Within r2SCAN+rVV10, the reaction [C8H17S]* + Ru(tmm)(CO)3 → [C8H17S]Ru(tmm)(CO)2* + CO (Ru(tmm)(CO)3 = tricarbonyl(trimethylenemethane)ruthenium) at a full inhibitor layer of 1-octanethiol (bound by OctSH → C8H17S* + ½ H2; 5.6 per nm²), less one molecule per cell, on bare TiN(100) surface (1.78 nm² cell) (remark: not checked against measurements; from a constrained structure, not a true saddle; the reference layer relaxed to a lower form) is found to have a saddle-point energy relative to the isolated reactants of 2.83 eV.

Within r2SCAN+rVV10, the reaction [C4H9S]* + AlMe2(OiPr) → Me* + [C4H9S]AlMe(OiPr) (AlMe2(OiPr) = isopropoxodimethylaluminium) at a full inhibitor layer of butanethiol (bound by BuSH → C4H9S* + ½ H2; 6.1 per nm²), less one molecule per cell, on pristine W(110) (1.48 nm² cell) (remark: not checked against measurements; from a constrained structure, not a true saddle; the reference layer relaxed to a lower form) is found to have a saddle-point energy relative to the isolated reactants of 0.25 eV and an activation energy from the adsorbed state of 0.82 eV.

Within ωB97M-V//r2SCAN+rVV10, the reaction O-[C3H9Si]* + HfCl4 → O-HfCl3* + [C3H9Si]Cl at a full inhibitor layer of (dimethylamino)trimethylsilane (bound by SiMe3(NMe2) + H* → SiC3H9* + C2H7N; 2.8 per nm²), less one molecule per cell, on OH-terminated wurtzite ZnO(0001) with a bridging hydroxyl density of 5.6 nm⁻² (1.44 nm² cell) (remark: not checked against measurements; an unconfirmed saddle; the polar slab has an unscreened field) is found to have a saddle-point energy relative to the isolated reactants of -1.33 eV and an activation energy from the adsorbed state of 2.43 eV.

Within HSE06-D3(BJ)//r2SCAN+rVV10, the reaction O-[C3H9Si]* + InMe3 → O-InMe2* + [C3H9Si]Me (InMe3 = trimethylindium) at a full inhibitor layer of (dimethylamino)trimethylsilane (bound by SiMe3(NMe2) + H* → SiC3H9* + C2H7N; 2.5 per nm²) on amorphous HfO2 with 6.7 OH per nm² (1.19 nm² cell) (remark: not checked against measurements; from a constrained structure, not a true saddle; one patch of a glass that a learned potential made) is found to have a saddle-point energy relative to the isolated reactants of 1.01 eV and an activation energy from the adsorbed state of 1.83 eV.

Within r2SCAN+rVV10, the reaction [C8H17O3P]H* + Ru(EtCp)2 → [C8H17O3P]Ru(EtCp)* + EtCpH (Ru(EtCp)2 = bis(ethylcyclopentadienyl)ruthenium) at a full inhibitor layer of octylphosphonic acid (bound by OctPO3H2 + NH2* → PC8H18O3* + NH3; 4.3 per nm²), less one molecule per cell, on amorphous Si3N4 with surface densities of 4.3 NH2 and 4.3 NH per nm² (1.16 nm² cell) (remark: not checked against measurements; from a constrained structure, not a true saddle; its edge-sharing tetrahedra may be unusually reactive; one patch of a glass that a learned potential made; the reference layer relaxed to a lower form; the slab has a lower form) is found to have a saddle-point energy relative to the isolated reactants of 1.25 eV and an activation energy from the adsorbed state of 1.85 eV.

The reaction [C4H9S]* + MoCl5 → Cl* + [C4H9S]MoCl4 at a full inhibitor layer of butanethiol (bound by BuSH → C4H9S* + H*; 4.4 per nm²) on clean NiSi(010) facet (space group No. 62 in the Pnma setting, shortest lattice vector b) (1.13 nm² cell) was studied in r2SCAN+rVV10 (remark: not checked against measurements; from a constrained structure, not a true saddle; the products lie above the transition state; the slab has a lower form), where its saddle-point energy relative to the isolated reactants equals -0.34 eV.

Within rev-vdW-DF2//r2SCAN+rVV10, the reaction O-[C6H11]* + Hf(NMe2)4 → O-Hf(NMe2)3* + [C6H11]NMe2* (Hf(NMe2)4 = tetrakis(dimethylamido)hafnium) at a full inhibitor layer of 3-hexyne (bound by hexyne + H* → C6H11*; 2.8 per nm²) on OH-covered wurtzite CoO(0001) (5.7 bridging OH/nm²) as a model for the native oxide on Co (1.40 nm² cell) (remark: not checked against measurements; from a constrained structure, not a true saddle; other bonds change too; this method nearly closes the oxide's gap) is found to have a saddle-point energy relative to the isolated reactants of 3.36 eV and an activation energy from the adsorbed state of 3.86 eV.

Within r2SCAN+rVV10, the reaction O-H* + WOCl4 → O-WOCl3* + HCl at a full inhibitor layer of (dimethylamino)trimethylsilane (bound by SiMe3(NMe2) + H* → SiC3H9* + C2H7N; 2.7 per nm²), less one molecule per cell, on amorphous Al2O3 surface bearing 7.2 OH groups per nm² (1.11 nm² cell) (remark: not checked against measurements; one patch of a glass that a learned potential made; the slab has a lower form) is found to have a saddle-point energy relative to the isolated reactants of -0.80 eV, an activation energy from the adsorbed state of 0.54 eV, a TS energy on the inhibited surface relative to that on the uninhibited surface, each at its best site of 0.57 eV, an adsorbed-product state energy with respect to the isolated reactants of -1.43 eV and an E(separated products) − E(separated reactants) of -1.20 eV.

The reaction Ru(tmm)(CO)3 → Ru(tmm)(CO)2* + CO* (Ru(tmm)(CO)3 = tricarbonyl(trimethylenemethane)ruthenium) at a full inhibitor layer of p-toluidine (bound by toluidine → C7H8N* + ½ H2; 4.0 per nm²), less one molecule per cell, on pristine Cu(111) (1.48 nm² cell) was studied in rev-vdW-DF2//r2SCAN+rVV10 (remark: not checked against measurements; the inhibitors move aside, over an unknown barrier; the top may be a constrained point on the way into the layer), where its saddle-point energy relative to the isolated reactants equals 0.16 eV and its TS energy on the inhibited surface relative to that on the uninhibited surface, each at its best site equals 0.21 eV.

The reaction O-H* + Ru(tmm)(CO)3 → O-Ru(CO)3(tmm·H)* (Ru(tmm)(CO)3 = tricarbonyl(trimethylenemethane)ruthenium) at a full inhibitor layer of (dimethylamino)dimethyl(3,3,3-trifluoropropyl)silane (bound by SiMe2(C2H4CF3)(NMe2) + H* → SiC5H10F3* + C2H7N; 2.1 per nm²) on amorphous SiO2 surface bearing 4.1 OH groups per nm² (1.45 nm² cell) was studied in rev-vdW-DF2//r2SCAN+rVV10 (remark: not checked against measurements; from a constrained structure, not a true saddle; one patch of a glass that a learned potential made; the slab has a lower form), where its saddle-point energy relative to the isolated reactants equals 1.10 eV, its activation energy from the adsorbed state equals 1.63 eV and its TS energy on the inhibited surface relative to that on the uninhibited surface, each at its best site equals 0.86 eV.

The reaction Ru(tmm)(CO)3 → Ru(tmm)(CO)2* + CO (Ru(tmm)(CO)3 = tricarbonyl(trimethylenemethane)ruthenium) at a full inhibitor layer of (dimethylamino)trimethylsilane (bound by SiMe3(NMe2) + H* → SiC3H9* + C2H7N; 2.3 per nm²), less one molecule per cell, on hydroxylated rutile-type SnO2(110) with 4.7 μ1-OH and 4.7 μ2-OH per nm² (1.29 nm² cell) was studied in rev-vdW-DF2//r2SCAN+rVV10 (remark: not checked against measurements; an unconfirmed saddle; sensitive to the slab's thickness), where its saddle-point energy relative to the isolated reactants equals 1.16 eV, its activation energy from the adsorbed state equals 1.75 eV and its TS energy on the inhibited surface relative to that on the uninhibited surface, each at its best site equals -0.02 eV.

The reaction Cu(dmap)2 → Cu(dmap)* + dmap* (Cu(dmap)2 = bis(1-dimethylamino-2-propoxo)copper) on pristine Ru(0001) (1.57 nm² cell) was studied in RPBE//r2SCAN+rVV10 (remark: r2SCAN+rVV10 missed its lab check on barriers; a higher saddle may lie on the way), where its saddle-point energy relative to the isolated reactants equals -0.02 eV.

The reaction N-H* + Hf(NMe2)4 → N-Hf(NMe2)3* + HNMe2 (Hf(NMe2)4 = tetrakis(dimethylamido)hafnium) at a full inhibitor layer of (dimethylamino)trimethylsilane (bound by SiMe3(NMe2) + H* → SiC3H9* + C2H7N; 2.5 per nm²) on amorphous Si2N2O (1.7 NH2/nm², 3.4 OH/nm², 3.4 NH/nm²) (1.18 nm² cell) was studied in optB88-vdW//r2SCAN+rVV10 (remark: not checked against measurements; its edge-sharing tetrahedra may be unusually reactive; one patch of a glass that a learned potential made; the slab has a lower form), where its saddle-point energy relative to the isolated reactants equals 1.09 eV, its activation energy from the adsorbed state equals 2.02 eV, its TS energy on the inhibited surface relative to that on the uninhibited surface, each at its best site equals 2.30 eV, its adsorbed-product state energy with respect to the isolated reactants equals 0.75 eV and its E(separated products) − E(separated reactants) equals 0.81 eV.

Within HSE06-D3(BJ)//r2SCAN+rVV10, the reaction [C4H9O3P]H* + MoCl5 → [C4H9O3P]MoCl4* + HCl at a full inhibitor layer of butylphosphonic acid (bound by BuPO3H2 + OH* → PC4H10O3* + H2O; 3.4 per nm²) on amorphous MoO3 with 4.1 OH/nm² (model of the native oxide on Mo) (1.46 nm² cell) (remark: not checked against measurements; from a constrained structure, not a true saddle; one patch of a glass that a learned potential made; the products lie above the transition state) is found to have a saddle-point energy relative to the isolated reactants of -0.61 eV.

The reaction [C4H7O]* + Hf(NMe2)4 → NMe2* + [C4H7O]Hf(NMe2)3* (Hf(NMe2)4 = tetrakis(dimethylamido)hafnium) at a full inhibitor layer of butanal (bound by butanal → C4H7O* + ½ H2; 5.4 per nm²), less one molecule per cell, on pristine Pt(111) (1.67 nm² cell) was studied in rev-vdW-DF2//r2SCAN+rVV10 (remark: not checked against measurements; from a constrained structure, not a true saddle; the reference layer relaxed to a lower form), where its saddle-point energy relative to the isolated reactants equals 1.10 eV and its activation energy from the adsorbed state equals 1.64 eV.

Within r2SCAN+rVV10, the reaction O-H* + MoF6 → O-MoF5* + HF on Si0.5Ge0.5(100) with Si-OH and Ge-H on every dimer, zigzagging between the two sides of the row (1.22 nm² cell) (remark: this method missed its lab check on barriers; one random arrangement of the alloy) is found to have a saddle-point energy relative to the isolated reactants of -0.44 eV.

The reaction [C7H5O2]* + MoO2Cl2 → Cl* + [C7H5O2]MoO2Cl* at a full inhibitor layer of benzoic acid (bound by PhCOOH → C7H5O2* + ½ H2; 2.0 per nm²) on bare Mo(110) (1.54 nm² cell) was studied in rev-vdW-DF2//r2SCAN+rVV10 (remark: not checked against measurements; a lower path may exist; from a constrained structure, not a true saddle; the top may be a constrained point on the way into the layer), where its saddle-point energy relative to the isolated reactants equals -0.50 eV.

Within ωB97M-V//r2SCAN+rVV10, the reaction Ru(tmm)(CO)3 → Ru(tmm)(CO)2* + CO (Ru(tmm)(CO)3 = tricarbonyl(trimethylenemethane)ruthenium) at a full inhibitor layer of butanethiol (bound by BuSH + OH* → C4H9S* + H2O; 5.8 per nm²), less one molecule per cell, on hexagonal-phase La2O3(0001) hydroxylated to 10.0 OH groups/nm² (1.20 nm² cell) (remark: not checked against measurements; from a constrained structure, not a true saddle; the slab has a lower form; the surface has many forms, and lower ones may exist) is found to have a saddle-point energy relative to the isolated reactants of 3.31 eV, an activation energy from the adsorbed state of 4.00 eV and a TS energy on the inhibited surface relative to that on the uninhibited surface, each at its best site of 2.51 eV.

Within HSE06-D3(BJ)//r2SCAN+rVV10, the reaction Si-H* + Ru(tmm)(CO)3 → Si-Ru(CO)3(tmm·H)* (Ru(tmm)(CO)3 = tricarbonyl(trimethylenemethane)ruthenium) at a full inhibitor layer of butanethiol (bound by BuSH + NH2* → C4H9S* + NH3; 3.4 per nm²), less one molecule per cell, on Si(100)-(2×1):NH2,H (one pair per dimer, NH2 confined to one side of the dimer row) (1.18 nm² cell) (remark: not checked against measurements; its electronic state is in doubt) is found to have a saddle-point energy relative to the isolated reactants of 1.12 eV, an activation energy from the adsorbed state of 1.72 eV and a TS energy on the inhibited surface relative to that on the uninhibited surface, each at its best site of -0.07 eV.